Calculated properties

HSE06 on r2SCAN+rVV10 geometries predicts that a free-standing (100) slab of antipolar orthorhombic (Pbca) Hf0.5Zr0.5O2 with 6 cation layers (indexed on a 10.0 × 5.2 × 5.1 Å cell, Hf and Zr in alternate planes, bare) (remark: not checked against measurements; it may have no barrier to the lower form; only metastable) has a γ_surf (mean of both faces) of 1.84 J m⁻², an energy above the bulk monoclinic (P21/c) polymorph of 563.9 meV per cation and an absolute vacuum-level difference between the two surfaces of 0.00 eV.